Calculated properties

At the r²SCAN+rVV10 level, ordered Hg0.8Cd0.2S (P3m1) shows a ΔEf of -0.3 eV atom⁻¹.
According to r2SCAN meta-GGA, calcium beryllium nitride (Ca2BeN2) (P21/c) has a ΔEf of -1.0 eV atom⁻¹.
According to r²SCAN+rVV10, N2S3O5 (P21/c) has a ΔEf of -0.6 eV atom⁻¹.
At the DFT (PBEsol) level, full-Heusler Ni2NbGa shows a ΔEf of -0.4 eV atom⁻¹.
At the r2SCAN meta-GGA level, the Hf-Fe-Al compound HfFe4Al8 (I4/mmm) shows a ΔEf of -0.4 eV atom⁻¹.
According to r2SCAN meta-GGA, nickel scandium tungsten oxide (NiSc7W12O48) (P1) has a ΔEf of -2.7 eV atom⁻¹.
At the optB86b-vdW level, indium selenide (In3Se4) (R-3m) shows a ΔEf of -0.5 eV atom⁻¹.
At the r²SCAN+rVV10 level, MgCd16Zn16Te24Se8 (P1) (no spin) shows a ΔEf of -0.5 eV atom⁻¹.
According to r2SCAN meta-GGA, strontium phosphide (SrP3) (C2/m) has a ΔEf of -0.8 eV atom⁻¹.
At the DFT (PBEsol) level, zirconium oxide (Zr3O2) (R-3c) shows a ΔEf of -2.2 eV atom⁻¹.
At the r2SCAN meta-GGA level, SnV16Si7O56 (R-3) shows a ΔEf of -2.5 eV atom⁻¹.
According to r²SCAN+rVV10, potassium calcium fluoride (K3Ca2F7) (I4/mmm) has a ΔEf of -3.6 eV atom⁻¹.
At the r²SCAN+rVV10 level, rubidium magnesium bromide (Rb3Mg2Br7) (I4/mmm) shows a ΔEf of -1.9 eV atom⁻¹.
According to r²SCAN+U+rVV10, magnesium nickel oxide (Mg3NiO4) (Pm-3m) has a ΔEf of -2.6 eV atom⁻¹.
At the r²SCANh level, Ti8GeO3(CO3)15 (P1) shows a ΔEf of -2.0 eV atom⁻¹.
At the r²SCAN+rVV10 level, TlTa2S4 (P-6m2) shows a ΔEf of -1.1 eV atom⁻¹.
According to r2SCAN meta-GGA, yttrium platinum sulfide (Y2PtS) (Cmcm) has a ΔEf of -1.8 eV atom⁻¹.
Measurements on Ca3V2O8 (R3c) find a formation enthalpy of -3782.5 kJ/mol (298 K). According to r2SCAN meta-GGA, tricalcium divanadate (R-3m) has a ΔEf of -3.0 eV atom⁻¹.
According to r²SCAN+rVV10, Ho10AsTe11 (P-1) (no spin) has a ΔEf of -1.6 eV atom⁻¹.
According to r²SCANh, zinc nickel oxide (Zn15NiO16) (Cm) has a ΔEf of -1.6 eV atom⁻¹.
According to r2SCAN meta-GGA, rhombohedral PrZnPO has a ΔEf of -2.0 eV atom⁻¹.
At the r²SCAN+rVV10 level, Heusler Co2TaGa shows a ΔEf of -0.4 eV atom⁻¹.
Experiment gives MgH2 (rutile type, P42/mnm) a formation enthalpy of -74.5 kJ/mol (298 K). At the r²SCAN+rVV10 level, gamma-MgH2 (Pbcn) shows a ΔEf of -0.3 eV atom⁻¹.
According to r²SCAN+rVV10, Hg7Cd8RuSe8S8 (P1) has a ΔEf of -0.4 eV atom⁻¹.